{"formula": "(2×1) Si0.5Ge0.5(100) with one chlorine atom chemisorbed on each atom of the surface dimers", "case": "etch step (*Ge)GeCl3 + H(g) → *Ge• + GeHCl3(g) (H• breaking the last Ge-Ge back bond; once the site has reacted with 2 Cl2), at a site with one Ge that starts bonded to Cl at 2.17, Cl at 2.17, Cl at 2.19 and Ge at 2.57 Å, whose 2.57 Å bond breaks, 1.22 nm² cell", "xc": "HSE06-D3(BJ)//r²SCAN+rVV10 with a ωB97M-V cluster correction", "remark": "r2SCAN+rVV10 missed its lab check on barriers; a lower path may exist; includes the strain of a crowded layer; one random arrangement of the alloy; semilocal DFT tends to lower or remove radicals' barriers", "E_act (adsorbed reactants → TS) [eV]": 0.44, "TS energy relative to isolated reactants [eV]": 0.47}
{"formula": "hydroxylated anatase TiO2(001) bearing 4.7 terminal OH groups per nm²", "case": "etch step *Ti + *OH + HCl(g) + H2O(g) → *Ti-Cl + H2O(g) + H2O(g) (HCl turning OH into H2O, with H2O as the proton's relay), in-plane supercell area: 1.28 nm2", "xc": "RPBE//r²SCAN+rVV10", "remark": "not checked against measurements; a barrierless path may exist; a higher saddle may lie on the way; the saddle covers only a later part of the step", "E(TS) − E(adsorbed state) [eV]": 0.52}